At the LDA level, NaAuTe (space group P4/nmm) shows a bulk modulus B of 41 GPa.
At the rigid-ion Morse (force field) level, TiSiO₄ (space group P2) shows a bulk modulus B of 18 GPa.
According to PET-MAD-S 1.6 (machine-learned potential), VNb₂CN₂ (space group P3m1) has a bulk modulus B of 266 GPa.
At the SevenNet-l3i5 (machine-learned potential) level, Zr₂Ta₂WRe (space group C2/m) shows a bulk modulus B of 198 GPa.